First-principles data

crystal; space group; system; functional; remark; result
monoclinic HfO2; P21/c; Al on Hf's site next to Y on Hf's site, charge -1, spin 1/2, about C1 symmetry, nucleus: Hf with 7 O at 2.07 to 2.21 Å, 3.17 Å from the atom with the most spin; r2SCAN on HSE06 geometries; "this charge is never the stable one; the isotropic part lacks core polarization"; "A_iso(¹⁷⁷Hf) -9.11 MHz; ¹⁷⁷Hf anisotropic hyperfine parameter b (A∥ = a + 2b) -0.41 MHz"
zirconium silicate; I41/amd; Au in an interstitial position (Au_i); HSE06; "a lower state may be missing; the guest may have taken a host atom's site; spin-orbit coupling matters here, and is left out; the carriers may be the host's own; less sure for a partly filled d or f shell; the host's gap may be too narrow; this method missed its lab check"; "E(1+/1-) - E_VBM 4.40 eV; E_CBM - E(1+/1-) 2.05 eV"
interstitial O atom close to the interface of amorphous HfO2 with single-layer WSe2; -; 0.2 Å into the monolayer WSe2 from interface 1, bonded to 1 Hf + 1 Se at charge 0, bonded to 3 Hf at charge -2; TASK; "one site in one model; one charge is only metastable; the defect moves or rebonds away from this site; its depth differs with its charge; the same calculation in HSE06 missed its lab check"; "Fermi level at the 0/-2 charge-state crossover, relative to the monolayer WSe2 VBM -0.25 eV; Fermi level at the -1/-2 charge-state crossover, relative to the monolayer WSe2 VBM -1.82 eV"
amorphous gallium zinc oxide with an atomic Ga:Zn ratio of 2:1; -; O atom (neighbours Ga at 1.84 Å (which has 5 O), Ga at 1.89 Å (5 O), Zn at 1.94 Å (5 O)), defect-free quenched configuration #5, spectral broadening 1 eV, measured ZnO peak used as the energy calibration standard; LAK with a full core hole on r2SCAN geometries; "not checked against measurements; a learned potential made the glass"; "O K-edge absorption intensity at the top of peak 1 of 3 (as a cross section) 1.38 Mb; σ_peak (O K-edge, 2nd of 3 peaks) 0.73 Mb; absolute height of the 3rd of 3 oxygen K-edge absorption peaks 0.48 Mb"
elementary step Hf(NH3)Cl3* → Hf(NH3)Cl2* + Cl* at the Hf/N-terminated (100) surface of HfN; -; -; RPBE//rev-vdW-DF2; -; barrier height from the adsorbed reactant to the transition state 0.37 eV
gaseous GeOF; -; name: fluorooxogermanium; G0W0@ωB97X-D3(BJ)//ωB97X-D3(BJ); not checked against measurements; "ionisation energy of occupied level 1, counted from the highest, degenerate levels grouped 11.4 eV; ionisation energy of occupied level 2, counted from the highest, degenerate levels grouped 11.6 eV; ionisation energy of occupied level 3, counted from the highest, degenerate levels grouped 12.0 eV; ionisation energy of occupied level 4, counted from the highest, degenerate levels grouped 12.5 eV; ionisation energy of occupied level 5, counted from the highest, degenerate levels grouped 12.7 eV; ionisation energy of occupied level 6, counted from the highest, degenerate levels grouped 14.0 eV"
unsupported 6-cation-layer ZrO2 (100) slab cleaved from the centrosymmetric orthorhombic Pbcn phase; -; hkl in the 5.0 × 5.6 × 5.2 Å cell setting, 1 HF/29 Å² adsorbed on each face; PBEsol on r2SCAN+rVV10 geometries; "not checked against measurements; the Pbcn crystal isn't quite a minimum"; "surface energy γ (mean of both faces, relative to the crystal and free HF at 0 K) 0.46 J m-2; total energy referenced to the bulk monoclinic (P21/c) crystal and isolated HF molecules at T = 0 K 299.5 meV per cation"
α-cristobalite SiO2(101) with 4.9 single Si-OH groups per nm²; -; "etch step (*O)SiF3 + HF(g) + HF(g) → *OH + HF(g) + SiF4(g) (HF breaking the last Si-O back bond, with a second HF as the proton's relay; once the site has reacted with 2 HF), 1.63 nm² surface cell"; r2SCAN+rVV10; the saddle covers only a later part of the step; "ΔE_ZPE for the barrier measured from the adsorbed state -0.07 eV; ZPVE correction to the saddle-point energy relative to isolated reactants 0.10 eV"
zinc blende gallium phosphide; -; N–S defect pair (N_P–S_P), charge 0, spin 1/2, about Cs symmetry, nucleus: Ga with 3 P at 2.34 to 2.35 Å and 1 S at 2.40 Å, 4.31 Å from the atom with the most spin; r2SCAN on HSE06 geometries; this charge is never the stable one; site spin magnetisation (Voronoi-cell integration) 0.036 electrons
InCl3 + GeH2 → In(GeH2Cl)Cl2 (insertion, gas phase); -; -; CCSD(T)//ωB97X-D3(BJ); -; enthalpy of reaction at 298 K -184.6 kJ mol⁻¹
the reaction Cu(hfac)(vtms)* → Cu(hfac)* + vtms* on Al-terminated θ-CuAl2(001) precovered with 1.6 hfac per nm²; -; 1.83 nm² cell, hfac: hexafluoroacetylacetonate, vtms: vinyltrimethylsilane, SiC5H12; RPBE//rev-vdW-DF2; "the surface itself rearranges; the layer rearranges into a higher form than its reference, and a lower one may exist; further bonds break past the saddle; the reactant is unbound in this method, so this means little"; barrier height from the adsorbed reactant to the transition state 0.77 eV
pristine C54 TiSi2(001); -; O atom (bonded to Si and Ti of the surface) of reacted SOCl2 (split into S (on Si and Ti), O (on Si and Ti) and 2 × Cl (on Ti)), adsorbed at a surface density of 0.64 × 10¹⁴ per cm²; r2SCAN ΔSCF on r2SCAN+rVV10 geometries; "not checked against measurements; the thin slab distorts; the surface is metastable, as it has a lower form; other products may be lower"; "O 1s binding energy shift relative to O bonded to S in gas-phase SOCl2 (work function of the adsorbate-free surface added) -5.61 eV; O 1s BE shift, initial-state part (adsorbate-free surface WF added, reference: O bonded to S in gas-phase SOCl2) -2.37 eV; O 1s BE shift due to final-state effects, referenced to O bound to S in SOCl2 vapor (WF of the adsorbate-free surface added to the BE) -3.24 eV"